Computed values

Within r2SCAN+U, CrSn2V3(PO4)6 in P1 is found to have a density of states effective mass for electrons of 13 mₑ, an effective conduction band density of states (300 K) of 1.2e+21 cm^-3, a separation between the lowest conduction band and the next one of the same spin of 0.00 eV, an absolute energy difference between the majority- and minority-spin conduction band edges of 0.98 eV, a hole effective mass of 37 mₑ and a valence-band density-of-states effective mass of 12 mₑ.
CoGeS in P21/c was studied in r²SCAN, where its density of states effective mass for electrons equals 4.9 mₑ, its effective conduction band density of states (300 K) equals 2.7e+20 cm^-3, its energy separation to the next conduction band equals 0.30 eV, its hole effective mass equals 0.56 mₑ, its valence-band density-of-states effective mass equals 1.2 mₑ and its effective density of states at the valence band edge at 300 K equals 3.5e+19 cm^-3.
RbH3P2O6 in P-1 was studied in r²SCAN, where its density of states effective mass for electrons equals 3.4 mₑ, its effective conduction band density of states (300 K) equals 1.6e+20 cm^-3, its energy separation to the next conduction band equals 0.11 eV, its hole effective mass equals 13 mₑ, its valence-band density-of-states effective mass equals 15 mₑ and its effective density of states at the valence band edge at 300 K equals 1.5e+21 cm^-3.
TaTeBr9 in P2_1/m was studied in r2SCAN+rVV10, where its density of states effective mass for electrons equals 2.9 mₑ, its effective conduction band density of states (300 K) equals 1.3e+20 cm^-3, its energy separation to the next conduction band equals 0.00 eV, its hole effective mass equals 2.8 mₑ, its valence-band density-of-states effective mass equals 4.7 mₑ and its effective density of states at the valence band edge at 300 K equals 2.5e+20 cm^-3.
Within r²SCAN, Cu2ZnGeSe2S2 in Fmm2 is found to have a density of states effective mass for electrons of 0.12 mₑ, an effective conduction band density of states (300 K) of 1e+18 cm^-3, an energy separation to the next conduction band of 1.45 eV, a hole effective mass of 0.54 mₑ, a valence-band density-of-states effective mass of 0.95 mₑ and an effective density of states at the valence band edge at 300 K of 2.3e+19 cm^-3.
Within r2SCAN+rVV10, C11H14ClNO3S in P-1 is found to have a density of states effective mass for electrons of 5.5 mₑ, an effective conduction band density of states (300 K) of 3.2e+20 cm^-3, an energy separation to the next conduction band of 0.16 eV, a hole effective mass of 9.7 mₑ, a valence-band density-of-states effective mass of 8.7 mₑ and an effective density of states at the valence band edge at 300 K of 6.5e+20 cm^-3.
Ga2SnCl8 in C2/m was studied in r2SCAN+rVV10, where its density of states effective mass for electrons equals 4.0 mₑ, its effective conduction band density of states (300 K) equals 2e+20 cm^-3, its energy separation to the next conduction band equals 0.00 eV, its hole effective mass equals 3.9 mₑ, its valence-band density-of-states effective mass equals 6.6 mₑ and its effective density of states at the valence band edge at 300 K equals 4.2e+20 cm^-3.
CaZrIrO6 in P-31c was studied in r²SCAN, where its density of states effective mass for electrons equals 5.4 mₑ, its effective conduction band density of states (300 K) equals 3.2e+20 cm^-3, its separation between the lowest conduction band and the next one of the same spin equals 0.00 eV, its hole effective mass equals 5.4 mₑ, its valence-band density-of-states effective mass equals 5.2 mₑ and its effective density of states at the valence band edge at 300 K equals 2.9e+20 cm^-3.
Rb3EuSb2O6 in P-3m1 was studied in r²SCAN, where its density of states effective mass for electrons equals 5.4 mₑ, its effective conduction band density of states (300 K) equals 3.1e+20 cm^-3, its separation between the lowest conduction band and the next one of the same spin equals 2.68 eV, its absolute energy difference between the majority- and minority-spin conduction band edges equals 2.72 eV, its hole effective mass equals 4.3 mₑ and its valence-band density-of-states effective mass equals 7.0 mₑ.
Sr7Y6SF30 in R-3 was studied in r²SCAN, where its density of states effective mass for electrons equals 19 mₑ, its effective conduction band density of states (300 K) equals 2e+21 cm^-3, its energy separation to the next conduction band equals 0.00 eV, its valence-band density-of-states effective mass equals 26 mₑ, its effective density of states at the valence band edge at 300 K equals 3.3e+21 cm^-3 and its VB1–VB2 splitting equals 0.00 eV.
Sr2LaCu2GaO7 in Ima2 was studied in r²SCAN, where its density of states effective mass for electrons equals 1.9 mₑ, its effective conduction band density of states (300 K) equals 6.4e+19 cm^-3, its separation between the lowest conduction band and the next one of the same spin equals 0.01 eV, its hole effective mass equals 0.63 mₑ, its valence-band density-of-states effective mass equals 2.2 mₑ and its effective density of states at the valence band edge at 300 K equals 8.2e+19 cm^-3.
Within r²SCAN, alpha-Zn2V2O7 is found to have a density of states effective mass for electrons of 7.1 mₑ, an effective conduction band density of states (300 K) of 4.7e+20 cm^-3, an energy separation to the next conduction band of 0.12 eV, a hole effective mass of 2.2 mₑ, a valence-band density-of-states effective mass of 3.5 mₑ and an effective density of states at the valence band edge at 300 K of 1.7e+20 cm^-3.
Mg5ZnN4 in Pmmn was studied in r²SCAN, where its density of states effective mass for electrons equals 0.19 mₑ, its effective conduction band density of states (300 K) equals 2.1e+18 cm^-3, its energy separation to the next conduction band equals 1.25 eV, its hole effective mass equals 1.2 mₑ, its valence-band density-of-states effective mass equals 3.1 mₑ and its effective density of states at the valence band edge at 300 K equals 1.4e+20 cm^-3.
Na8OBr3Cl3 in R-3m was studied in r2SCAN+rVV10, where its density of states effective mass for electrons equals 0.47 mₑ, its effective conduction band density of states (300 K) equals 8.1e+18 cm^-3, its energy separation to the next conduction band equals 1.56 eV, its hole effective mass equals 8.5 mₑ, its valence-band density-of-states effective mass equals 8.2 mₑ and its effective density of states at the valence band edge at 300 K equals 5.9e+20 cm^-3.
Within r2SCAN+rVV10, BaYCuTe3 in P2_1/m is found to have a density of states effective mass for electrons of 0.83 mₑ, an effective conduction band density of states (300 K) of 1.9e+19 cm^-3, an energy separation to the next conduction band of 0.44 eV, a hole effective mass of 0.77 mₑ, a valence-band density-of-states effective mass of 1.4 mₑ and an effective density of states at the valence band edge at 300 K of 4e+19 cm^-3.
Within r²SCAN, K3EuSi3O8(OH)2 in Pnma is found to have a density of states effective mass for electrons of 8.0 mₑ, an effective conduction band density of states (300 K) of 5.7e+20 cm^-3, a separation between the lowest conduction band and the next one of the same spin of 0.00 eV, an absolute energy difference between the majority- and minority-spin conduction band edges of 3.78 eV, a hole effective mass of 12 mₑ and a valence-band density-of-states effective mass of 8.0 mₑ.
monoclinic Sr2CoWO6 was studied in r2SCAN+U, where its density of states effective mass for electrons equals 2.4 mₑ, its effective conduction band density of states (300 K) equals 9.6e+19 cm^-3, its separation between the lowest conduction band and the next one of the same spin equals 0.12 eV, its hole effective mass equals 8.5 mₑ, its valence-band density-of-states effective mass equals 12 mₑ and its effective density of states at the valence band edge at 300 K equals 1e+21 cm^-3.
BaV2O6 in C2/m was studied in r²SCAN, where its density of states effective mass for electrons equals 21 mₑ, its effective conduction band density of states (300 K) equals 2.5e+21 cm^-3, its energy separation to the next conduction band equals 0.00 eV, its hole effective mass equals 9.6 mₑ, its valence-band density-of-states effective mass equals 20 mₑ and its effective density of states at the valence band edge at 300 K equals 2.2e+21 cm^-3.
Within r2SCAN+rVV10, C10H12Cu2N10O2 in P2_1/c is found to have a density of states effective mass for electrons of 17 mₑ, an effective conduction band density of states (300 K) of 1.8e+21 cm^-3, a separation between the lowest conduction band and the next one of the same spin of 0.00 eV, a hole effective mass of 22 mₑ, a valence-band density-of-states effective mass of 12 mₑ and an effective density of states at the valence band edge at 300 K of 1e+21 cm^-3.
Within r2SCAN+rVV10, Rb2KCaCl5 in Immm is found to have a density of states effective mass for electrons of 0.49 mₑ, an effective conduction band density of states (300 K) of 8.7e+18 cm^-3, an energy separation to the next conduction band of 1.15 eV, a hole effective mass of 2.4 mₑ, a valence-band density-of-states effective mass of 9.0 mₑ and an effective density of states at the valence band edge at 300 K of 6.8e+20 cm^-3.
Cs2Au2SnS4 in Fddd was studied in r2SCAN+rVV10, where its density of states effective mass for electrons equals 0.42 mₑ, its effective conduction band density of states (300 K) equals 6.9e+18 cm^-3, its energy separation to the next conduction band equals 0.62 eV, its hole effective mass equals 2.4 mₑ, its valence-band density-of-states effective mass equals 6.3 mₑ and its effective density of states at the valence band edge at 300 K equals 4e+20 cm^-3.
Within r²SCAN, CaLuCuSe3 in Cmcm is found to have a density of states effective mass for electrons of 0.82 mₑ, an effective conduction band density of states (300 K) of 1.9e+19 cm^-3, an energy separation to the next conduction band of 0.36 eV, a hole effective mass of 0.88 mₑ, a valence-band density-of-states effective mass of 1.2 mₑ and an effective density of states at the valence band edge at 300 K of 3.3e+19 cm^-3.
Ca5Bi3F in I4/mcm was studied in r2SCAN+rVV10, where its density of states effective mass for electrons equals 0.16 mₑ, its effective conduction band density of states (300 K) equals 1.6e+18 cm^-3, its energy separation to the next conduction band equals 0.31 eV, its hole effective mass equals 0.30 mₑ, its valence-band density-of-states effective mass equals 0.59 mₑ and its effective density of states at the valence band edge at 300 K equals 1.1e+19 cm^-3.
Within r2SCAN+rVV10, C4H18Cl4CoN8O4 in P2_1/c is found to have a density of states effective mass for electrons of 21 mₑ, an effective conduction band density of states (300 K) of 2.5e+21 cm^-3, a separation between the lowest conduction band and the next one of the same spin of 0.00 eV, a valence-band density-of-states effective mass of 20 mₑ, an effective density of states at the valence band edge at 300 K of 2.3e+21 cm^-3 and a separation of the two highest valence bands in the VBM spin channel of 0.00 eV.